PBEsol+DMFT predicts that CrSCl (Pmmn) has a maximum long-time d-shell magnetic moment in the paramagnetic phase of 3.126 μB and a largest instantaneous d-shell magnetic moment of 3.323 μB.
PBEsol+DMFT predicts that chromium-site manganese (MnCr) (site 2 of 2) in lanthanum chromium selenide (LaCr₄Se₈) (R3̄m) (1 in 8) has a maximum long-time d-shell magnetic moment in the paramagnetic phase of 3.181 μB and a largest instantaneous d-shell magnetic moment of 3.409 μB.
PBEsol+DMFT predicts that neutral antisite niobium on the aluminum sublattice (NbAl) in aluminum niobium oxide (AlNbO₄) (P2/c) (48-atom cell) has a maximum long-time d-shell magnetic moment in the paramagnetic phase of 1.162 μB and a largest instantaneous d-shell magnetic moment of 1.740 μB.
PBEsol+DMFT predicts that TlMnAsI₆ (P312) has a maximum long-time d-shell magnetic moment in the paramagnetic phase of 4.841 μB and a largest instantaneous d-shell magnetic moment of 4.857 μB.
PBEsol+DMFT predicts that the Y-Ru-Co-Ga compound YRuCo₂Ga₄ (R3̄m) has a maximum long-time d-shell magnetic moment in the paramagnetic phase of 0.169 μB, a largest instantaneous d-shell magnetic moment of 1.419 μB and a quasiparticle mass enhancement of 1.298.
PBEsol+DMFT predicts that the (112̄0) surface of corundum-type Ti₂O₃ (7.6 Å film) has a maximum long-time d-shell magnetic moment in the paramagnetic phase of 0.206 μB, a largest instantaneous d-shell magnetic moment of 1.376 μB and a quasiparticle mass enhancement of 1.386.
PBEsol+DMFT predicts that the (110) surface of nickel tin antimonide (Ni₃Sn₂Sb) (Cmcm) (5.9 Å film) has a maximum long-time d-shell magnetic moment in the paramagnetic phase of 0.057 μB, a largest instantaneous d-shell magnetic moment of 0.965 μB and a quasiparticle mass enhancement of 1.198.
PBEsol+DMFT gives Y substituting for Hf (12-fold site) in Hf4ZrRh (P4/mmm) (25% Y) a maximum long-time d-shell magnetic moment in the paramagnetic phase of 0.060 μB and a largest instantaneous d-shell magnetic moment of 1.223 μB.
PBEsol+DMFT gives a neutral H vacancy in K2NaCrH6 (Fm-3m) (30-atom cell) a maximum long-time d-shell magnetic moment in the paramagnetic phase of 3.950 μB and a largest instantaneous d-shell magnetic moment of 4.056 μB.
PBEsol+DMFT predicts that selenium-site chlorine (ClSe) (site 4 of 4) in Ta₂CrSe₄Te₂ (P3m1) (25% Cl) (remark: not the ground state) has a maximum long-time d-shell magnetic moment in the paramagnetic phase of 1.108 μB and a largest instantaneous d-shell magnetic moment of 2.457 μB.
PBEsol+DMFT gives the (110) surface of Fe-Pd-Cu compound FePd₂Cu (P4/mmm) (3.8 Å film) a maximum long-time d-shell magnetic moment in the paramagnetic phase of 2.999 μB and a largest instantaneous d-shell magnetic moment of 3.083 μB.
PBEsol+DMFT gives the Ta-Ti-Nb-Pt compound TaTi₂Nb₃Pt₂ (C2) a maximum long-time d-shell magnetic moment in the paramagnetic phase of 0.107 μB, a largest instantaneous d-shell magnetic moment of 1.750 μB and a quasiparticle mass enhancement of 1.109.